formula & case & theory & theoretical direct gap Eg,dir [eV] \\
\hline
Rb2NiSb2 & (100)-oriented film, thickness ≈ 7 Å, indices referred to the ordered cell & HSE06 & 1.562 \\